Computed values

| Compound | Symmetry | Theory | Number of 3p electrons per aluminum atom in filled states | Al 3p-band center vs. VBM (occupied states) [eV] | Number of 4s electrons per germanium atom in filled states | Ge 4s-band center vs. VBM (occupied states) [eV] | Number of 4p electrons per germanium atom in filled states | Ge 4p-band center vs. VBM (occupied states) [eV] |
|---|---|---|---|---|---|---|---|---|
| MgAl₂GeN₄ | I-42m | r2SCAN meta-GGA | 0.9 | -2.89 | 0.9 | -9.52 | 1.2 | -3.49 |